Compound	Symmetry	Functional	Remark	Highest phonon wavenumber at q = 0 (without LO–TO splitting) [1/cm]
La2PdScO6	C2/m	r²SCAN	has imaginary modes; without LO-TO splitting	682